| formula | space group | theory | G_H [GPa] | aggregate Young's modulus Y (VRH) [GPa] | C11 [GPa] | C12 [GPa] | C13 [GPa] | C33 [GPa] |
|---|---|---|---|---|---|---|---|---|
| Cs2NaMnH6 | P-3m1 | PBEsol | 7.32 | 18.16 | 25.34 | 9.26 | -1.24 | 40.94 |